Calculated properties

Within r2SCAN+rVV10, the (10-11) surface of Sr3Mg2Cu2Sb4 [P-3m1] (ending in Cu over Sb, Sr, Mg and Sb, from the bulk band edges) is found to have a conduction band minimum below the vacuum level of 2.98 eV.